Computed values

| Crystal | Symmetry | Case | Theory | Remark | Result | experiment |
|---|---|---|---|---|---|---|
| AgPtB | P-3m1, no. 164 | 4:4 superlattice | DFT-LDA | - | cell volume per atom 13 Å³ per atom | - |
| SnHgSe₂ | - | 2D sheet, two stacked monolayers, same orientation, selenium over hollow sites | PET-OMat-S+D3(BJ) (machine-learned potential) | - | interlayer binding energy Eb of the two sheets 0.349 J/m2 | - |
| Y2Si3Ge3 | C2/m | 2 + 2 superlattice | DFT (PBEsol) | - | electronic DOS in a window of about ±0.4 eV centered on the Fermi energy 0.349 states/eV per atom | - |
| Mn₂CoIn | F-43m, no. 216 | - | r2SCAN meta-GGA | not the ground state | reflectance at 589 nm 51.98 %; optical constant n at 589 nm 3.148; optical constant n at 193 nm 1.481; k (193 nm) 1.626 | - |
| MnNiSeS | Pmm2, no. 25 | 1:1 superlattice | r²SCAN+rVV10 | - | E_f -0.4 eV atom⁻¹ | - |
| MgNbFeCo | P4/nmm, no. 129 | 1:1 superlattice | mBEEF | - | electronic DOS in a window of about ±0.4 eV centered on the Fermi energy 0.276 states/eV per atom | - |
| Y₂CrFeIn | Pmmm, no. 47 | 1:1 superlattice | WC | - | electronic DOS in a window of about ±0.4 eV centered on the Fermi energy 0.975 states/eV per atom | - |
| ZrSnS₂Te₂ | Cm, no. 8 | - | r²SCAN+D3(BJ) | - | electronic DOS in a window of about ±0.4 eV centered on the Fermi energy 0.265 states/eV per atom | - |
| TaNbAl₆ | P4/mmm, no. 123 | 1:1 superlattice | DFT (PBEsol) | - | E_f -0.4 eV atom⁻¹ | - |
| Mn₂Fe₄SnSi | P4/nmm, no. 129 | 2:2 superlattice | rMS-RPBEl | - | magnetic moment per atom 0.8 μB/atom | - |
| Cs₂Cd₂PBi | P4mm, no. 99 | - | r2SCAN meta-GGA | - | cell parameter a 4.806 angstrom; unit-cell parameter c 8.922 angstrom; mass density 5.886 g/cm^3; mean nearest-neighbor separation 3.145 angstrom; average distance from Bi to its 4 nearest neighbors 3.002 angstrom | - |
| NiAuAg₂ | R3m, no. 160 | - | r2SCAN meta-GGA | - | mass density 12.42 g/cm^3; mean nearest-neighbor separation 2.702 angstrom; cell parameter a 2.836 angstrom; unit-cell parameter c 27.14 angstrom; average distance from Ni to its 12 nearest neighbors 2.748 angstrom | - |
| rock-salt indium(III) phosphide | - | - | HSE06 hybrid DFT | doubtful: it includes the strain energy of another functional's geometry | E_f 0.0 eV atom⁻¹ | InP (F-43m): formation enthalpy = -88.7 kJ/mol (298 K) |
| PdPtAuZn | P4/mmm, no. 123 | 1:1 superlattice | r2SCAN meta-GGA | - | E_f -0.3 eV atom⁻¹ | - |
| tetragonal yttrium disilicide | - | - | DFT (PBEsol) | - | electronic DOS in a window of about ±0.4 eV centered on the Fermi energy 0.424 states/eV per atom | - |
| ZrTiGe₂O₈ | P2/c, no. 13 | 2:2 superlattice | r²SCAN0 | - | computed band-gap energy 5.6 eV | - |